Within r2SCAN, cubic indium germanate (under biaxial strain of +2% in the (001) plane) is found to have a ρ$_{calc}$ of 6.781 g/cm3, an average nearest-neighbor distance of 1.964 angstrom, a shortest In–neighbor distance in the first coordination shell of 2.132 angstrom, a first-shell In bond distance (max.) of 2.132 angstrom and a strain perpendicular to the (001) plane of -1.225 %.